Calculated properties

Within MACE-MPA-0 (machine-learned potential), HZO (HfZrO4) [No. 88] is found to have a ΔE relative to P21 of 42.15 meV per atom.